Simulation summary

With r2SCAN on HSE06 geometries, we obtain for Ag on Zn's site next to Li on Zn's site in wurtzite ZnO (P63mc) (charge -1, spin 1/2, about Cs symmetry, nucleus: Zn with 4 O at 1.94 to 1.99 Å, 3.0 Å from the atom with the most spin, mean of 2 alike) a ⁶⁷Zn quadrupolar coupling constant C_Q of -9.24 MHz and a net spin within the atom's Voronoi cell of 0.006 electrons.

Calculations on a Re-on-Ga substitution in InGaZnO4 (P2/m) (Ga and Zn ordered in rows, charge +1, spin 3/2, about C1 symmetry, nucleus: Zn with 4 O at 1.95 to 1.98 Å, 3.52 Å from the atom with the most spin) with r2SCAN on HSE06 geometries yield a ⁶⁷Zn quadrupolar coupling constant C_Q of -8.27 MHz and a net spin within the atom's Voronoi cell of 0.016 electrons.

Calculations on the C–Zn complex (C_Al–Zn_Al) in sapphire (Al2O3) (charge +3, spin 3/2, about C3 symmetry, nucleus: Zn with 3 O at 1.88 Å, part of the defect, 5.19 Å from the atom with the most spin) with HSE (remark: a state with opposed spins is lower; the ground state is unsure) yield a ⁶⁷Zn quadrupolar coupling constant C_Q of 46.6 MHz, a η of 0.00 and a net spin within the atom's Voronoi cell of 0.000 electrons.